Computed values

Calculations on cubic FeGa6Y2 (Fm-3m) with r2SCAN meta-GGA yield a calculated band gap of 0.0 eV.
Calculations on a (110)-oriented surface of tetragonal MnNi2Sc3 (P4/mmm) (4.4 Å film) with HSE06 hybrid DFT yield a calculated band gap of 0.0 eV.